With PET-OMat-S (machine-learned potential), we obtain for Pt$_{4}$SiGe in Pmn2$_{1}$, orthorhombic a shear modulus (Hill average) of 31.28 GPa, a Young's modulus (Hill average) of 88.25 GPa, a Poisson's ratio (Hill average) of 0.411, a longitudinal speed of sound in a polycrystal of 3.630 km/s, a transverse speed of sound in a polycrystal of 1.413 km/s and an elastic Debye temperature of 191.0 K.